[DLPNO-CCSD(T)/CBS//B3LYP-D4 plus ωB97M-V/SMD solvation with no outer waters and a literature proton hydration energy] [Ge(C2H4NO2)(OH)4]⁻ + H2O = [Ge(C2H4NO2)(OH)5]²⁻ + H⁺ (aqueous), ligand, in any protonation state: glycinate (remark: the same calculation in ωB97M-V/SMD missed its lab check; the method's mean absolute error on like measurements is 4.4 log units): acid dissociation exponent at 25 °C = 21.0
[HSE06-D3(BJ)//r2SCAN+rVV10 with a ωB97M-V cluster correction] a-Si3N4 with 4.3 NH2/nm² and 4.3 NH/nm², etch step (*N)3Si(NH2) + HF(g) → (*N)2SiF(NH2) + *NH (HF breaking the Si-N back bond), Si site, reactant r(Si-N) = 1.72, 1.75, 1.77, 1.77 Å, rupture of the 1.77 Å bond, A_cell = 1.16 nm² (remark: not checked against measurements; its edge-sharing tetrahedra may be unusually reactive; one patch of a glass that a learned potential made; one site of one small amorphous model; the surface is metastable, as it has a lower form): energy of reaction (infinitely separated reactants to product) = -1.15 eV
[r2SCAN+rVV10] perovskite LaLuO3, (001) film at -2% biaxial strain, space group P21/m, pseudocubic axes a ≤ b (remark: this method missed its lab check; r2SCAN+rVV10 missed a lab check of how strain shifts anatase's soft mode): ω_soft (E ∥ a) = 137 1/cm, frequency of the b-polarised soft phonon = 78 1/cm, soft-mode frequency along the c axis = 77 1/cm, proportion of the ionic dielectric response along a arising from the soft phonon = 0.18, fraction of the b-axis ionic permittivity due to the soft mode = 0.12, fraction of the c-axis ionic permittivity due to the soft mode = 0.15
[GGA-PBEsol] CuAl (C2/m), Si on Cu's site, the 4i Cu site whose nearest neighbor is Al at 2.49 Å, cell with β = 125° (remark: not checked against measurements): ΔEf relative to the most stable Si site (Cu-rich limit set by E_f = 0 for a native defect) = 0.94 eV, ΔEf relative to the most stable Si site (Al-rich limit set by E_f = 0 for a native defect) = 0.16 eV, relative formation energy of Si (most stable site = 0) at chemical potentials midway between the two limits = 0.47 eV
[r2SCAN with a full core hole] amorphous InGaZnO4 (cooled at 3 K/ps), O atom (of a hydroxyl; neighbours In at 2.22 Å (which has 6 O), In at 2.25 Å (6 O), Zn at 2.32 Å (5 O); H at 0.976 Å; 0.98 Å from the defect) at interstitial H (charge +1; as a hydroxyl; nearest metals Zn at 2.3 Å, In at 2.7 Å, In at 2.7 Å, In at 2.8 Å and Zn at 3.0 Å), 1 eV broadening, energy scale calibrated to ZnO's measured peak (remark: not checked against measurements; a learned potential made the glass): cross section at the 1st of 2 maxima in the O K-edge NEXAFS spectrum = 1.29 Mb, X-ray absorption cross-section σ at the 2nd of 2 O K-edge peaks = 1.20 Mb
[r2SCAN+rVV10//rev-vdW-DF2] MoO2Cl(ads) on Mo(321) (remark: the same calculation in rev-vdW-DF2 missed its lab check on binding energies): harmonic-oscillator adsorption free energy at 10 Pa, 200 °C = -5.62 eV, harmonic-oscillator adsorption free energy at 10 Pa, 300 °C = -5.32 eV, harmonic-oscillator adsorption free energy at 10 Pa, 400 °C = -5.02 eV
[transition-state theory on HSE06-D3(BJ)//r2SCAN+rVV10] a-HfO2 (6.7 OH/nm²), reaction Hf(NMe2)4 → HfC8H24N4(H)* (in which the surface's O-H bond parts, with what it took from the surface in brackets; Hf(NMe2)4 = tetrakis(dimethylamido)hafnium) at a full inhibitor layer of ethanethiol (bound by EtSH + OH* → C2H5S* + H2O; 3.3 per nm²), 1.19 nm² supercell, gas pressure 10 Pa (remark: not checked against measurements; an unconfirmed saddle; one patch of a glass that a learned potential made; with estimated vibrations): decadic logarithm of the reverse reaction rate constant, k in s⁻¹, at 250 °C = 9.3, log₁₀ of the forward reaction rate per surface site (s⁻¹) at 250 °C, back reaction ignored = 0.8
[CCSD(T)//ωB97X-D3(BJ)] gaseous IrO2Br2, name: dibromodioxoiridium (remark: not checked against measurements): adiabatic IP = 9.27 eV, vertical EA = 2.90 eV, EA_ad = 4.59 eV
[r2SCAN + a Boltzmann size-effect model] Pd5AgP (P4/mmm), (101) surface orientation, in-plane transport direction orthogonal to [010], no grain boundaries, purely diffuse surface scattering (remark: not checked against measurements; its bulk resistivity comes from a calculation that missed its lab check): resistivity of a 5 nm wide square wire at 295 K = 35.4 uOhm cm, resistivity of a 10 nm wide square wire at 295 K = 22.9 uOhm cm, resistivity of a 20 nm wide square wire at 295 K = 16.4 uOhm cm
[r2SCAN+rVV10] one Ni atom on a free-standing trigonal-prismatic (1H) MoTe2 monolayer missing one Te atom from its upper face (remark: this method missed its lab check): E_sheet + E_free atom − E_sheet+atom at the most stable site = 4.42 eV, ETS (through-sheet penetration, free atom = 0) = -3.66 eV, adsorption energy at the most stable site relative to bulk Ni, negative if more stable than the bulk = 0.43 eV, transition-state energy for passing through the sheet, relative to bulk Ni = 1.19 eV
[scalar-relativistic ωB97M-V] pair of neutral B and Fe atoms in vacuum, CM-frame energies, classical scattering off the repulsive wall of the lowest electronic state found (remark: not checked against measurements): MTCS at 100 eV = 1.73 Å², MTCS at 300 eV = 0.982 Å², MTCS at 1000 eV = 0.431 Å², MTCS at 3000 eV = 0.174 Å²
[r2SCAN on r2SCAN+rVV10 geometries] bare Ir(111) surface, C atom (in C8H13Pt; bonded to H, 2 C and Pt; one of 2 alike) of the adsorbed product of the step Pt(MeCp)Me3 → Pt(MeCp)Me2* + Me*, adsorbed at a surface density of 0.98 × 10¹⁴ per cm² (remark: the product may have lower forms): Q_Bader of C (ground state) = -0.17 e, Bader charge of C with the core hole (hole charge included) = -1.23 e, change in adsorbate Bader electron population from the ground state to the core-hole state (overestimates electron transfer) = 0.90, difference between the highest and lowest initial-state C 1s shifts of like atoms = 0.32 eV
[ωB97M-V/SMD//B3LYP-D4 with 12 explicit outer waters and a learned potential's vibrations] aqueous conversion of [Mn(HO2)3(H2O)3]⁻ (octahedral, sextet, ligand bound by 2 O and 1 OH, protonated at O ×2 and coordinated O) to [Mn(HO2)3(H2O)3]⁻ (octahedral, sextet, ligand bound by 3 O, protonated at O ×3), ligand, in any protonation state: peroxide (remark: not checked against measurements; unsure by about 10 kJ/mol): ΔG°(25 °C) = 21.0 kJ/mol
[RPBE + defect scattering theory] Mo3Al (Pm-3n), O_{i} center (remark: not checked against measurements): specific residual resistivity (dilute limit) = 23.8 μΩ cm per at.%
[RPBE//rev-vdW-DF2] the reaction CO* → C* + O* on Si-terminated C49-TiSi2(021) (axes a < c < b) (remark: not checked against measurements): energy change of the surface reaction, each species adsorbed on its own = -1.28 eV
[ωB97M-V/SMD//B3LYP-D4] third transition state in the aqueous cleavage of the Sn-O bond of Sn(OH)3-OGa(OH)2(H2O) (a cluster model of an oxide of In, Ga, Zn or Sn, such as IGZO or ITO) by oxalic acid, 3 further explicit waters, etchant at 1 mol/L, a path on which the metal first binds the new group; at this point: Sn-O breaks: central Sn atomic charge (IAO) = 2.01 e, IAO charge on the leaving O = -0.91 e
[PBEsol on r2SCAN+rVV10 geometries] rutile-based superlattice of TiO2 and SiO2 layered parallel to the (001) plane, 1 and 3 cation planes in turn, stress-free, space group Cmmm, the ideal rutile cell's axes a ≤ b (remark: this method missed its lab check): ε∞ along a = 4.38, high-frequency dielectric constant along b = 4.38, ε^∞_cc = 4.93
[HSE06 ΔSCF on r2SCAN+rVV10 geometries] clean MgO(100), surface Mg atom (bonded to 5 O, and to F of the adsorbate; level with the adsorbate-free surface's top heavy atom; one of 4 alike) beside intact adsorbed SiF4, adsorbed at a surface density of 0.71 × 10¹⁴ per cm² (remark: its lab check passed, but had no case like this): magnesium 2p3/2 core-electron binding energy shift (ΔCEBE) from the same level in the substrate = 1.01 eV
[optB88-vdW//rev-vdW-DF2] *CH2CH → *C2H2 + *H over Ru(10-11) (remark: not checked against measurements): energy change of the surface reaction, each species adsorbed on its own = -0.56 eV
[LAK on r2SCAN geometries] a-In-Zn-O (cation ratio In:Zn = 1:1), O atom (bonded to 2 In and 3 Zn; to 2 In and 2 Zn without the defect; 3.15 Å from the defect) at interstitial H (charge -1; as a hydroxyl; nearest metals Zn at 2.3 Å, In at 2.5 Å, In at 2.6 Å, In at 2.8 Å and In at 2.8 Å) (remark: such values missed their lab check; a learned potential made the glass; metals trap two of the electrons, and in HSE06 such forms are almost never as stable as charge +1; includes a lasting rearrangement of the glass): C_Q(¹⁷O) = -2.46 MHz
[r²SCAN] amorphous In-Zn oxide (In:Zn = 1:2), In atom (bonded to 6 O; 2.78 Å from the defect) at interstitial H (charge -1; as a hydroxyl; nearest metals Zn at 2.4 Å, In at 2.4 Å, In at 2.8 Å, Zn at 3.0 Å and In at 3.0 Å) (remark: not checked against measurements; a learned potential made the glass; it may ionize in a larger cell; metals trap two of the electrons, and in HSE06 such forms are almost never as stable as charge +1; without the cell's charged background, about 0.2 eV higher per unit of positive charge; with the core hole its sign may differ): initial-state contribution to the In 1s binding energy shift from the average over In atoms in the defect-free film = -0.24 eV, In 1s BE shift (initial state only, same atom, defective minus pristine) = -0.19 eV
[scalar-relativistic MP2] an isolated pair of neutral Ca and Ag atoms, lowest electronic state found, relative to the separate atoms (remark: not checked against measurements): interaction energy at a separation of 0.3 Å = 6512.9 eV, interaction energy at a separation of 0.35 Å = 4384.4 eV, interaction energy at a separation of 0.4 Å = 3068.2 eV, interaction energy at a separation of 0.45 Å = 2219.0 eV, interaction energy at a separation of 0.5 Å = 1646.4 eV, interaction energy at a separation of 0.6 Å = 958.7 eV
[ωB97M-V//PBE0-D3(BJ)] gas-phase reaction ZnH(NEt2) → Zn(NEt2) + H: bond dissociation enthalpy (BDE) at 298 K = 349.1 kJ/mol, ΔG (298 K, 1 bar) = 313 kJ/mol, ΔG (500 K, 1 bar) = 288 kJ/mol, ΔG (700 K, 1 bar) = 262 kJ/mol
[r2SCAN on r2SCAN+rVV10 geometries] glassy La2Si2O7, reaction La-O + H2O → La-OH + H-O of one molecule with one La-O bond, for one 2.75 Å bond chosen for a low-energy transition state, attacked La bonded to 8 O, leaving O bonded to 1 Si and 2 La at 92° and 98° to that bond (remark: the same calculation in r2SCAN+rVV10 missed its lab check on reaction energies; a learned potential made the glass; other bonds change too; the search is unsure in glasses with a metal; the attacked bond doesn't fully break; the product is barely a minimum): energy change on reaction, starting from the free gas and the gas-free glass (negative when favoured) = -0.55 eV